crystal; symmetry; system; theory; remark; result
CdMg2O3; Immm, no. 71; (010) slab, 4.4 Å film; MACE-MPA-0 (machine-learned potential); -; surface formation energy 0.57 J/m2
GeSiO4; P21, no. 4; (001) slab, 21.1 Å film; RPBE; doubtful: it includes the strain energy of another functional's geometry; surface formation energy 1.32 J/m2
Al3P2As; P3m1, no. 156; (11-20) slab, 7.8 Å film; PBEsol; -; ionization potential (IP) 5.62 eV
Al4GaP5; I-4m2, no. 119; -; PBE; -; "hole effective mass (harmonic mean over directions) 0.319 mₑ; isotropic shear modulus μ (Hill approximation) 47.91 GPa; Hill-averaged Young's modulus 120.2 GPa; elastic tensor component C11 154.6 GPa; elastic tensor component C12 30.91 GPa"
PtCu3; Pm-3m, no. 221; (111) slab, 6.4 Å film; PBEsol; doubtful; mean density of states in a window of roughly ±0.2 eV centred on EF 0.367 states/eV per atom
SnSTe; P3m1, no. 156; -; r2SCAN+D3(BJ); -; mean density of states in a window of roughly ±0.4 eV centred on EF 0.249 states/eV per atom
Al2Ga3InN6; P-4m2, no. 115; substitutional Cd impurity at the In site, 1 in 4; PET-OMat-S (machine-learned potential); -; substitutional energy 1.53 eV
In3P2Sb; C222, no. 21; -; SCAN; doubtful: it includes the strain energy of another functional's geometry; ΔEf -0.25 eV atom⁻¹
Sn2La; Cmmm, no. 65; (100) slab, 6.8 Å film; SevenNet-0 (machine-learned potential); -; surface formation energy 0.67 J/m2
Hg2SSe; P3m1, no. 156; -; PET-OMAD-S (machine-learned potential); -; mean atomic volume 27.0 Å³ per atom
Ti2Cl3Br3; Pm, no. 6; -; optB88-vdW; -; maximum local spin moment 0.000 μB
AlIn2Li4As; C2/m, no. 12; -; PBE+D3(BJ); -; mean density of states in a window of roughly ±0.4 eV centred on EF 0.275 states/eV per atom
Co2BaAs2; I4/mmm, no. 139; (101) slab, 11.0 Å film; PBE; doubtful: it includes the strain energy of another functional's geometry; surface formation energy 0.85 J/m2
AlGa4P2As3; R3m, no. 160; -; PET-OMat-S (machine-learned potential); -; lowest Γ-point phonon frequency excluding acoustic modes (imaginary reported as negative) 45.11 cm^-1
HfCo2Si2; I4/mmm, no. 139; (100) slab, 3.7 Å film; PBE; doubtful: it includes the strain energy of another functional's geometry; surface formation energy 2.31 J/m2
GeSb2Se4; -; neutral Se-site vacancy (site 2 of 4) in a sheet, 28-atom cell; r²SCAN; doubtful; electron affinity χ 4.51 eV